{"compound": "hexagonal Re2Se3Te", "space_group": "P-6m2, hexagonal", "method": "rVV10", "remark": "without LO-TO splitting", "highest zone-center phonon [cm-1]": 243}
{"compound": "tetragonal AlCa3N3", "space_group": "P4/mmm, tetragonal", "method": "DFT (PBEsol)", "remark": "without LO-TO splitting", "highest zone-center phonon [cm-1]": 950}